Calculated properties

Task: estimate the GGA-PBEsol result for Ir migration along the Σ5 (310)[001] symmetric tilt grain boundary in fcc Rh (remark: the same calculation in r2SCAN missed its lab check).
Answer: activation energy for diffusion along [001] (including any defect formation energy) 1.62 eV

Task: estimate the RPBE result for Si diffusing along the (11-24)[1-100] STGB of hcp Ru (remark: the same calculation in r2SCAN missed its lab check).
Answer: activation energy for diffusion along [1-100] (including any defect formation energy) 2.45 eV, activation energy for diffusion along [22-4-3] (including any defect formation energy) 2.03 eV, activation energy difference relative to bulk diffusion, along the easiest direction -1.98 eV and effective boundary activation energy with segregation, Q_gb + E_seg, minus the bulk activation energy (lowest-Q direction) -3.11 eV

Task: estimate the RPBE result for B diffusion along the Σ5 (001) twist grain boundary in fcc Ir (remark: the same calculation in r2SCAN missed its lab check; may depend on the cell's width).
Answer: activation energy for diffusion along [310] (including any defect formation energy) 1.56 eV, activation energy difference relative to bulk diffusion, along the easiest direction -0.70 eV and effective boundary activation energy with segregation, Q_gb + E_seg, minus the bulk activation energy (lowest-Q direction) -1.95 eV

Task: estimate the RPBE+D4 result for lattice diffusion of Mn in Cu (remark: the same calculation in r2SCAN missed its lab check).
Answer: activation energy for diffusion (including any defect formation energy) 2.46 eV